Simulation summary

[r2SCAN meta-GGA] AlAu2Mn (P4/mmm, No. 123) (remark: not the ground state): a-axis length = 4.333 angstrom, unit cell dimension c = 3.462 angstrom
[rev-vdW-DF2] PtGaSi (P4/nmm), (100) surface, 10.3 Å film: work function φ = 4.88 eV
[HSE06 hybrid DFT] (10-10) B8 aluminium phosphide surface, 18.6 Å thick film: theoretical E_gap = 0.00 eV [lab value: bulk AlP (F-43m): band gap = 2.45 eV (300 K)]
[SevenNet-0 (machine-learned potential)] F4HgNa2 (C2/m, No. 12): bulk modulus K = 39 GPa
[SevenNet-0 (machine-learned potential)] AgAuHf (I4mm, No. 107), C_i (q = 0), pure-element reservoirs, 27-atom supercell: E_f = 1.95 eV
[r2SCAN meta-GGA] CGe3Si (Cm, No. 8), Al_Si (next to 1 C), 7.14% Al substitution: average DOS within approximately ±0.4 eV of the Fermi level = 0.058 states/eV per atom
[r2SCAN+SOC] Ca2InPt2 (C2/c, No. 15), Ni_Pt, 25% Ni substitution: average DOS within approximately ±0.4 eV of the Fermi level = 0.408 states/eV per atom
[r2SCAN meta-GGA] Ag2Cl4Zn (I-4, No. 82), Se_Cl, 12.5% Se substitution: a-axis length = 5.714 angstrom, volume change per atom = -0.762 %
[GAM] (0001) Al2Ga2Rh3 surface (R-3m, No. 166), 20.2 Å thick film: average DOS within approximately ±0.2 eV of the Fermi level = 0.477 states/eV per atom
[DFT (PBEsol)] PrZnSbO (P4/nmm), neutral O vacancy, 32-atom cell: average nearest-neighbor outward relaxation at the defect site = 0.116 angstrom, largest displacement magnitude among host-lattice atoms = 0.117 angstrom
[HSE06 hybrid DFT] (110) La2O5Pd2 surface (P4_2/m, No. 84), 9.4 Å thick film: theoretical minimum direct band gap = 2.300 eV
[BEEF-vdW] EuMg2H6 (P4/mmm), neutral H vacancy (14-fold site), 36-atom cell: largest local spin magnetic moment μ_spin = 6.665 μ_B